Calculated properties

## perovskite (SrHfO3)_8 cell with Bi occupying 1 and Li occupying 1 of the Sr positions, lowest-energy ordering sampled, stress-free Pm structure, pseudocubic axes labeled so that a ≤ b ≤ c
PBEsol results
remark: not checked against measurements; includes local shifts around the defects
mean polar displacement Δ_Hf along a: 0.054 Å
average b-axis polar displacement of hafnium atoms: 0.033 Å
site-averaged Hf polar displacement δc: 0.000 Å